Calculated properties

Q: What does HSE06 give for an Y–H defect pair (Y$_\text{Hf}$–H$_\text{i}$) in polar orthorhombic hafnium dioxide (Pca2$_1$) (charge -1, spin 1/2, about C1 symmetry, nucleus: O with 4 Hf at 2.12 to 2.25 Å and 1 H at 2.32 Å, 2.32 Å from the atom with the most spin) (remark: this charge is never the stable one; the electron may be partly the host's own)?
A: The ¹⁷O principal hyperfine coupling constant (smallest in magnitude) is -12.0 MHz, the principal component of A(¹⁷O) with the second-largest magnitude is -12.0 MHz, the oxygen-17 hyperfine interaction tensor eigenvalue farthest from zero is -33.7 MHz and the A$_{iso}$^core(¹⁷O) is 5.57 MHz.